Simulation summary

PET-OMAD-S (machine-learned potential) gives NbPt2SeS2Te3 (space group Cm) (remark: doubtful: it includes the strain energy of another functional's geometry) a mixing enthalpy with respect to Cm NbPt2Se3Te3 and Cm NbPt2S3Te3 of -6.800 meV/atom.